Calculated properties

Calculations on C diffusion in bulk fcc Au with RPBE (remark: the same calculation in r2SCAN missed its lab check) yield an activation energy including any defect formation of 0.49 eV.
With DFT-PBEsol, we obtain for Ir self-diffusion along the coincidence interface of Ir(111) with O-terminated α-quartz SiO2(0001) (13:4 heterointerface supercell, azimuthal angle 13.9°, misfit strain of -0.4% and -0.4% accommodated in SiO2) (remark: the same calculation in r2SCAN missed its lab check; an idealized interface; metastable, as the host can rebuild around the defect) an activation energy including any defect formation (along [-101]) of 2.68 eV, an activation energy including any defect formation (along [1-21]) of 2.68 eV and an activation energy in the easiest direction minus the bulk's of -2.03 eV.